Simulation summary

r²SCAN+rVV10 run on KAlSiS4 (space group I-4, #82), 300 K finished: median speed (heat carriers along the best direction) = 1.8 km/s, median lifetime (heat carriers along the best direction) = 1.4 ps
DFT-r2SCAN run on AlCr5S8 (space group F-43m, #216) finished: highest phonon frequency = 419 cm-1, highest longitudinal phonon frequency at gamma = 411 cm-1, mean phonon frequency = 254 cm-1, Debye temperature of the mean phonon frequency = 487 K, widest phonon gap = 16 cm-1, zero point energy = 47.3 meV/atom